First-principles data

formula	symmetry	system	functional	result
Fe2(NH3)2O3	#2	-	r²SCAN+rVV10	volumetric mass density 2.54 g/cm^3; E_compound − E_competing phases 85 meV atom⁻¹; atomisation energy per atom 4.04 eV atom⁻¹
Ta6V2O11	#164	-	PBE	volumetric mass density 9.56 g/cm^3; E_compound − E_competing phases 100 meV atom⁻¹; atomisation energy per atom 7.16 eV atom⁻¹
Ba3P14	#12	-	r²SCAN+rVV10	heat of formation -0.5 eV atom⁻¹
MgAu4	I4/m	-	PBE	volumetric mass density 15.11 g/cm^3; E_compound − E_competing phases 0 meV atom⁻¹; atomisation energy per atom 3.07 eV atom⁻¹; N(EF) 0.29 per eV per atom
Sr3MoO6	#2	-	r2SCAN	total magnetic moment per atom 0.0 μB per atom
Ce2B7C	Pmc21	-	PBE	heat of formation -0.6 eV atom⁻¹
RbYCl4	#13	-	r²SCAN0	calculated smallest direct band-gap energy Eg,dir 7.61 eV; volumetric mass density 2.54 g/cm^3
LiN	#38	no spin	r2SCAN	volumetric mass density 1.93 g/cm^3; atomisation energy per atom 3.56 eV atom⁻¹; N(EF) 0.19 per eV per atom